DFT results

When the band of the Si-N stretch of NH bonded to Hf and Si (one mode per cell) at the reacting site before the step N-Hf(NH2)(NEtMe)2* + NH3 → N-Hf(NH2)2(NEtMe)* + HNEtMe (earlier: Hf(NEtMe)4 binds at N-H and loses NEtMe as HNEtMe, then NH3 replaces the grafted group's NEtMe with NH2, releasing HNEtMe) on β-Si3N4(0001) covered with NH2 (6.0 nm⁻²) and NH (6.0 nm⁻²) (simulation cell of 1.5 nm²) is calculated with rev-vdW-DF2 (remark: not checked against measurements), the out-of-plane IR intensity per cell is 1.5 km/mol.

We ran PBEsol + Landauer transport on the B-doped Σ13 (431)[-111] symmetric tilt grain boundary of bcc W (solute in interstitial positions, 0.98 per nm² of boundary area) (remark: the same calculation in r2SCAN missed its lab check on pure metals' clean boundaries; the functionals differ widely on the added resistance; may not be converged) and found that its excess specific resistance relative to the clean boundary is -0.010 fΩ m², its RA product is 1.31 fΩ m², its ⟨R⟩, average electron reflection probability is 54.3 % and its Landauer conductance per unit cross-sectional area is 0.4144 ×10¹⁵ S/m².

When an oxygen–vacancy defect pair (O_As–Vac_Al) in cubic aluminium arsenide (charge -2, atom: O with 3 Al at 1.91 Å, part of the defect) is calculated with PBEsol ΔSCF on r2SCAN geometries (remark: such values missed their lab check; one k-point can split like atoms by about 0.3 eV), the ΔEB(O 1s) relative to O_As (q = +1) is -0.77 eV.

We ran r2SCAN on a Ga atom (bonded to 4 O at 1.84 to 1.90 Å) (the higher in coupling of 2 such) in a-InGaO (In:Ga = 1:2) (sample 4, generated by quenching, no defect introduced) (remark: such values missed their lab check; a learned potential made the glass) and found that its ⁷¹Ga quadrupole coupling constant (C_Q) is 17.3 MHz and its ηQ is 0.28.

We ran r2SCAN+rVV10 on a Cl atom (in ClF2; bonded to 2 F, and to O of the surface) of reacted ClF3 (split into ClF2 (on Hf and O) and F (on Hf)) on HfO2(001) (monoclinic, hydroxylated, bridging OH at 7.6 nm⁻²) (adsorbed at an areal density of 0.95/nm²) (remark: other products may be lower) and found that its length of the shortest chlorine–fluorine bond is 1.68 angstrom, its maximum Cl–F bond length is 1.96 angstrom, its d(Cl–O_surf) is 1.59 angstrom and its height along the surface normal, measured from the adsorbate-free slab's topmost heavy atom is 1.4 angstrom.

When the loss of one H atom from adsorbed HCOOH to the Mo(110) surface, leaving HCOO* and H*, at a N(CH3)2 precoverage of 4.5 per nm² (A = 1.12 nm²) is calculated with harmonic transition-state theory on r2SCAN+rVV10//rev-vdW-DF2 (remark: the same calculation in rev-vdW-DF2 missed its lab check on clean surfaces' barriers; the barrier may be too high, as the path starts above the reactants' lowest state; the layer rearranges into a higher form than its reference, and a lower one may exist; any barrier to entering the layer is left out), the log10 of the reactive sticking coefficient at 300 °C, neglecting site blocking by the layer is 0.0.

When an O atom (neighbours Ga at 1.90 Å (which has 4 O), In at 2.11 Å (5 O), In at 2.21 Å (6 O), Zn at 2.25 Å (5 O); 3.72 Å from the defect) at an O vacancy (charge 0; the missing O was bonded to 2 In, 1 Ga and 1 Zn; nearest metals Ga at 2.2 Å, Zn at 2.2 Å, In at 2.3 Å, In at 2.6 Å and In at 3.0 Å) in a-InGaZnO (In:Ga:Zn = 2:1:1) (broadening = 1 eV, energy calibrated to expt. ZnO peak) is calculated with r2SCAN with a full core hole (remark: not checked against measurements; a learned potential made the glass; includes a lasting rearrangement of the glass), the maximum cross-section σ_max of the 1st of 3 O K-edge absorption peaks is 1.00 Mb, the absolute height of the 2nd of 3 peaks in the oxygen K-edge absorption spectrum is 0.88 Mb and the σ_abs at the 3rd of 3 O K-edge peaks is 0.46 Mb.

When the reaction Zr* + F* + Ga(NMe2)3(g) → Zr(NMe2)* + GaF(NMe2)2(g) at a top Zr atom (originally bonded to 6 F) on amorphous ZrF4 (1.39 nm² cell) is calculated with RPBE//r2SCAN+rVV10 (remark: not checked against measurements; one site of one small amorphous model), the reaction energy of the ligand's uptake is 0.08 eV.

We ran r2SCAN+rVV10 with PBEsol's Born charges and ε∞ on rutile TiO2 with 1 Sr_Ti and 1 V_O per 12-f.u. cell (minimum-energy configuration among those tried, relaxed to σ = 0, SG P1, ideal rutile axes a ≤ b, one domain, 0 K, constant strain) (remark: this method missed its lab check; the rutile cell is probably only metastable; the rutile cell is partly reconstructed; the rutile cell can't hold a distortion that may lower it; the cell is polar, so this may be a frozen ferroelectric's response; undoped rutile TiO2 comes out much too soft) and found that its average total (electronic + ionic) dielectric constant is 61.6, its zero-frequency relative permittivity along a is 57.6, its static κ along the b axis is 67.4 and its static dielectric constant along c is 59.7.

When an N atom (in CH6AlN2; bonded to 2 H and N, and to Si of the surface) of the adsorbed product of the step O-AlMe2* + N2H4 → O-AlMe(NHNH2)* + CH4 (earlier: AlMe3 monomer binds at O-H and loses Me as CH4) on α-cristobalite SiO2(101) with 4.9 single silanols per nm² (coverage 0.61 per nm²) is calculated with r2SCAN+rVV10 (remark: the product may have lower forms), the d(N–H) is 1.02 angstrom, the r(N-N) is 1.45 angstrom, the d(N–Si_surf) is 2.07 angstrom and the height along the surface normal, measured from the adsorbate-free slab's topmost heavy atom is 0.5 angstrom.

When the etch step (*Ge)2(*GeH)GeCl + Cl(g) → (*Ge)2GeCl2 + *GeH• (Cl• breaking the Ge-Ge dimer bond) on Ge(100)-(2×1):H with one H on each dimer atom (cell area 1.28 nm²) is calculated with rev-vdW-DF2//r2SCAN+rVV10 (remark: r2SCAN+rVV10 missed its lab check on barriers; a barrierless path may exist; a lower path may exist; its electronic state is in doubt; semilocal DFT tends to lower or remove radicals' barriers; the etchant has already bound at the start; the saddle covers only part of the step; the saddle may be that of another motion), the Eb,rev is 0.15 eV.

When the band of the Ga-O stretch of O bonded to Ga and Si (mixed with the symmetric Si-O stretch of O bonded to Ga and Si; the lower in wavenumber of 2 such; one mode per cell) at the reacting site after the step O-H* + O-SiMe2(NMe2)* → (O)2SiMe2* + HNMe2 (earlier: SiMe2(NMe2)2 binds at O-H and loses NMe2 as HNMe2) on amorphous InGaZnO4 with 6.9 OH per nm² (1.2 nm² cell) is calculated with rev-vdW-DF2 (remark: not checked against measurements; one small patch, and a learned potential made the glass; the product may have lower forms), the out-of-plane IR intensity per cell is 17 km/mol.